DFT results

Mo substituting for Al at the (101)[010] symmetric tilt grain boundary in θ-CuAl2, one solute atom per 0.92 nm² by r2SCAN (remark: not checked against measurements; a lower structure of the clean boundary exists) => impurity segregation energy at the most favourable site with respect to a substitutional lattice site in bulk CuAl<sub>2</sub> (negative = exothermic) -0.28 eV